At the r²SCAN level, a film with its surfaces parallel to the (001) planes of molybdenum digermanide (MoGe2) (around 12 Å in thickness) shows an average DOS within approximately ±0.2 eV of the Fermi level of 0.495 states/eV per atom.
At the r²SCAN level, the (001) face of MoSi6W2 in Immm, No. 71 (film thickness 9.7 Å) shows an average DOS within approximately ±0.2 eV of the Fermi level of 0.477 states/eV per atom.